First-principles data

With r2SCAN meta-GGA, we obtain for K3SiF7 (P4/mbm) a band gap pressure coefficient of 155 meV/GPa, a theoretical change in band gap per unit volumetric strain of -5.50 eV, a theoretical slope of the minimum direct gap vs. ln(V/V_0) of -5.50 eV and an inverse volume compressibility of 35.4 GPa. With r2SCAN meta-GGA, we obtain for Y2Ni5C3 (P4/mbm) a volume-specific absorption cross-section σ_abs/V of a small sphere in H₂O (400–700 nm) of 19 μm²/μm³ and a volume-specific absorption cross-section σ_abs/V of a small sphere in H₂O (700–1350 nm) of 6.2 μm²/μm³.